Simulation summary

r²SCAN+rVV10 gives MgBe2N2 (magnesium beryllium nitride) [Pnma] a mass density of 3.08 g/cm³, an energy above the convex hull of competing phases of 175 meV/atom and a cohesive energy (E_coh) of 4.92 eV per atom.

r²SCAN predicts that Eu2ThO4Se [P4/mmm] has a mass density of 8.04 g/cm³, an energy above the convex hull of competing phases of 38 meV/atom, a cohesive energy (E_coh) of 6.30 eV per atom and a DOS at E_F of 0.47 per eV per atom.

r²SCAN predicts that Ba2Pt2H (barium platinum hydride) [Pmmn] has a mass density of 8.24 g/cm³, an energy above the convex hull of competing phases of 155 meV/atom, a cohesive energy (E_coh) of 4.22 eV per atom and a DOS at E_F of 0.30 per eV per atom.

Experimentally, CuGaS2 (I-42d) has a density of 4.45 g/cm³ (single crystal). r²SCAN gives CuAu-ordered CuGaS2 (spin polarisation off) a mass density of 4.42 g/cm³ and a cohesive energy (E_coh) of 3.86 eV per atom.

r²SCAN gives FeNiP (iron nickel phosphide) [P-62m] a mass density of 7.37 g/cm³, an energy above the convex hull of competing phases of 48 meV/atom, a cohesive energy (E_coh) of 4.62 eV per atom and a DOS at E_F of 0.16 per eV per atom.

GGA-PBEsol predicts that the Zr-Pd compound ZrPd [P4/nmm] has a mass density of 9.06 g/cm³ and a DOS at E_F of 0.77 per eV per atom.

In the lab, ThGeS (tetragonal, P4/nmm) shows a density of 8.4 g/cm³ (powder, X-ray density). r²SCAN+rVV10 predicts that ThGeS [I4/mmm] has a mass density of 8.37 g/cm³, an energy above the convex hull of competing phases of -103 meV/atom, a cohesive energy (E_coh) of 6.11 eV per atom and a DOS at E_F of 0.22 per eV per atom.

r²SCAN predicts that AlTaN2 (aluminum tantalum nitride) [P63/mmc] has a mass density of 10.41 g/cm³, an energy above the convex hull of competing phases of 113 meV/atom and a cohesive energy (E_coh) of 6.66 eV per atom.